Calculated properties

DFT (PBEsol) predicts that Zr2InC [R3m] has a DOS within ~0.2 eV of EF of 0.297 states/eV per atom, a mean magnitude of the group velocity on the Fermi surface of 5.224 10⁵ m/s, a G_VRH of 84.33 GPa, an isotropic Young's modulus in the Voigt–Reuss–Hill (VRH) scheme of 207.1 GPa, an elastic stiffness coefficient c11 of 261.1 GPa and an elastic stiffness coefficient c12 of 70.60 GPa.